RbI2Br4 [Fddd] was studied in r²SCAN+rVV10, where its L* equals 45, its CIELAB a* equals 6, its CIELAB b* (+ yellow, − blue) equals 3 and its metric chroma C*ab equals 7.